{"formula": "gas-phase reaction MoO2I2 + SiH4 → MoO2HI + SiH3I", "xc": "CCSD(T)//PBE0-D3(BJ)", "remark": "not checked against measurements", "reaction enthalpy at 298 K [kJ/mol]": 66.9}
{"formula": "zinc-blende Ge0.5Si0.5", "case": "chromium substituting for silicon, neutral defect with 2 unpaired electrons, host modeled as ordered", "xc": "PBEsol (partly with r²SCAN force constants) + T-matrix and Boltzmann transport", "remark": "the same calculation in r2SCAN missed its lab check; leaves out scattering by the defect's spin or reorientation; from a small supercell, whose images affect the defect strongly; the real, disordered material conducts heat much less well", "defect concentration for a 10% reduction in lattice thermal conductivity at 300 K [per cm³]": 3e+18, "defect concentration for a 50% reduction in lattice thermal conductivity at 300 K [per cm³]": 5.8e+19}
{"formula": "Si(100)-(2×1):H with one H per dimer atom", "case": "etch step (*Si)SiBr3 → *SiBr + SiBr2(g) (SiBr2 leaving; once the site has reacted with 2 HBr), 1.18 nm² supercell", "xc": "transition-state theory on HSE06-D3(BJ)//r²SCAN+rVV10 with a ωB97M-V cluster correction", "remark": "r2SCAN+rVV10 missed its lab check on barriers; the products lie above the transition state; the saddle may be that of another motion", "decadic logarithm of the rate coefficient in s⁻¹ for passage over the barrier at 25 °C": -7.8, "decadic logarithm of the rate coefficient in s⁻¹ for passage over the barrier at 250 °C": 1.2, "decadic logarithm of the rate coefficient in s⁻¹ for passage over the barrier at 600 °C": 6.0}
{"formula": "gaseous TaHF⁺", "case": "cation of: fluorohydridotantalum", "xc": "ωB97M-V//ωB97X-D3(BJ)", "lowest-energy spin multiplicity": 3}
{"formula": "SiO2 with an amorphous structure", "case": "reaction Si-O + NH3 → Si-NH2 + H-O of one molecule with one Si-O bond, one typical bond, r = 1.63 Å, θ(Si–O–Si) = 125°, nearest neighbors of attacked Si: 4 O, of leaving O: 2 Si", "xc": "r²SCAN+rVV10", "remark": "a learned potential made the glass", "zero-point vibrational energy correction for the pre-reactive complex with respect to the separated molecule and glass [eV]": 0.07}
{"formula": "SiF* on the Si-terminated RhSi(011) surface (MnP structure type, axes b < a < c)", "xc": "RPBE//rev-vdW-DF2", "remark": "the same calculation in rev-vdW-DF2 missed its lab check", "formation energy w.r.t. HF(g) + SiH4(g) + H2(g) [eV]": -1.48}
{"formula": "isolated neutral Cd–I atom pair", "case": "lowest state identified, spin-unrestricted SCF", "xc": "scalar-relativistic Hartree-Fock", "remark": "unlike r2SCAN's", "twice the total spin projection (2S_z) at 0.6 Å": 7}
{"formula": "NH2/NH-terminated a-Si3N4 (4.3 NH2 nm⁻², 4.3 NH nm⁻²)", "case": "C atom (in CH3; bonded to 3 H, and to Si of the surface) of reacted InMe3 (split into C2H6In (on N) and CH3 (on Si)), adsorbed at an areal density of 0.86/nm²", "xc": "r²SCAN on r²SCAN+rVV10 geometries", "remark": "one small patch, and a learned potential made the glass; the surface is metastable, as it has a lower form; other products may be lower", "Bader effective charge of carbon in the ground state [e]": -0.73, "QTAIM charge of C in the presence of the core hole, including the hole's charge [e]": -1.42, "increase in the adsorbate's Bader electron population with the core hole (an overestimate of the charge transfer)": 0.22}
{"formula": "In-Ga-Zn oxide (amorphous, 1:1:4 metal atomic ratio)", "case": "O atom (bonded to 1 In and 3 Zn; 2.98 Å from the defect) at an O vacancy holding two H (charge 0; as two H on metals; the missing O was bonded to 1 Ga and 2 Zn; nearest metals Zn at 1.8 Å, Zn at 1.9 Å, Ga at 2.4 Å, Zn at 3.3 Å and Ga at 3.3 Å)", "xc": "r²SCAN", "remark": "not checked against measurements; a learned potential made the glass; with the core hole its sign may differ", "O 1s XPS binding energy shift (initial-state approximation) referenced to the mean of all O sites in the defect-free film [eV]": 0.21, "initial-state chemical shift of the O 1s XPS binding energy from the same atom's defect-free value [eV]": 0.19}
{"formula": "adlayer of Cp on Al/Ni-terminated NiAl(110)", "case": "0.94 nm² surface supercell", "xc": "rev-vdW-DF2", "remark": "not checked against measurements", "mean energy of formation per adsorbate from CH4(g) and H2(g) at 1.1 per nm² [eV]": 5.38, "mean energy of formation per adsorbate from CH4(g) and H2(g) at 2.1 per nm² [eV]": 5.44, "mean energy of formation per adsorbate from CH4(g) and H2(g) at 3.2 per nm² [eV]": 5.63, "mean energy of formation per adsorbate from CH4(g) and H2(g) at 4.3 per nm² [eV]": 5.75, "mean energy of formation per adsorbate from CH4(g) and H2(g) at 5.3 per nm² [eV]": 6.36}
{"formula": "F at the Σ5 (001) twist grain boundary in bcc Mo", "case": "one solute atom per 0.99 nm²", "xc": "GGA-PBEsol", "remark": "the same calculation in r2SCAN missed its lab check", "energy change on moving the solute from a substitutional site in bulk Mo to the most stable segregation site [eV]": -2.27}
{"formula": "a Si dangling bond (backed by two Si and one O) near the interface of SiO2 on Si(001)", "case": "1.2 Å into the Si from interface 1, total charge 0, reaction: Si• + H2O → Si-OH + H", "xc": "LC-ωPBE", "remark": "one path at one site in one model; the released atom ends up bonded, not free; an end point may not be fully relaxed; more than one step, with one saddle converged; not checked against measurements", "energy at the top of the minimum-energy path relative to the unreacted neutral dangling bond and isolated H2O [eV]": 0.53}